DFT results

orthorhombic FeMnPt3Ni4 (Imm2) by PBEsol => average distance from Mn to its 12 nearest neighbors 2.606 Å
FeMn3PtNi4 (Imm2) by PBEsol (remark: not the ground state) => average distance from Mn to its 12 nearest neighbors 2.563 Å